Computed values

Crystal & System & Theory & E$_{HOMO}$ (slab, before reaction, vs. vacuum) [eV] & Slab conduction band minimum (CBM) including surface states, relative to vacuum, before reaction [eV] & Highest occupied energy level of the slab relative to vacuum after the reaction step and removal of any gaseous product [eV] & Lowest unoccupied energy level of the slab relative to vacuum after the reaction step and removal of any gaseous product [eV] \\
\hline
chlorine-covered α-cristobalite SiO$_{2}$(101) at 4.9 Cl atoms/nm² & etch step (*O)3SiCl + HF(g) + NH3(g) → (*O)2SiClF + *OH + NH3(g) (HF breaking the Si-O back bond, with NH3 as the proton's relay), cell area 1.63 nm² & r2SCAN+rVV10 & -8.57 & -1.77 & -8.40 & -1.76 \\